ordered Zn0.5Hg0.5O (C2/c, No. 15), -4.5% (001) biaxial strain | DFT (LDA) | theoretical bandgap energy 0.9 eV
MgPb2SnTe3S (Pm, No. 6) | DFT (PBEsol) (remark: doubtful: the cell and its end members may not have kept one structure) | mixing enthalpy with respect to P2/m MgPb2SnTe4 and P2/m MgPb2SnS4 21.38 meV atom⁻¹
CoIrGe2Si2 (R-3m, No. 166) | DFT (PBEsol) | incompressibility 166 GPa
Be3ZnSeTe3 (R3m, No. 160) | TM | theoretical bandgap energy 1.4 eV
LaYSbSe (P2/m, No. 10) | AM05 (remark: doubtful: it includes the strain energy of another functional's geometry) | E_form -1.5 eV/atom
ordered Zn0.25Cd0.75Te (R3m, No. 160) | DFT (r2SCAN) | theoretical bandgap energy 1.1 eV
Pb4SnTe5 (Immm) | PET-OMAD-S (machine-learned potential) | lowest Γ-point phonon frequency excluding acoustic modes (imaginary reported as negative) 22.88 cm-1
Y2WN4 (Fddd, No. 70), lattice fixed to that of La2WN4 | DFT (LDA) | theoretical Eg^dir 1.145 eV
Ba2LaNbO6 (I4/m, No. 87), +1.6% uniaxial deformation along [100] | hybrid DFT (HSE06) | c 8.707 Å | crystallographic density Dx 6.199 g cm⁻³ | mean nearest-neighbour distance 2.184 Å | shortest La–X distance (X in the first shell) 2.360 Å | longest center-to-vertex distance in the La coordination polyhedron 2.397 Å | average transverse strain -0.474 %
Pt4Zn (I4/m) | optB86b-vdW | atomic volume 15 Å^3/atom
Ta6WPt (I4/mmm) | optB88-vdW (remark: doubtful: it includes the strain energy of another functional's geometry) | E_form -0.2 eV/atom
HfTh2O3I6 (Cm) | HSE06+D3(BJ) | incompressibility 51 GPa
BaMn2SbAs (I4mm, No. 107) | DFT (r2SCAN) (remark: not the ground state; doubtful: it relaxed to a cell whose proportions differ from the given one's by over 8%) | transverse sound velocity vt of the polycrystalline aggregate 1.953 km s⁻¹ | Debye temperature derived from elastic moduli 217.4 K
BeCdZn2Se4 (R3m, No. 160) | DFT (r2SCAN) | atomic volume 23 Å^3/atom
Ca2Ga3Si (Cm, No. 8) | DFT (LDA) | atomic volume 19 Å^3/atom
BaSrIrNiO6 (F-43m, No. 216) | DFT (r2SCAN) | magnetic moment 0.5 μ_B/atom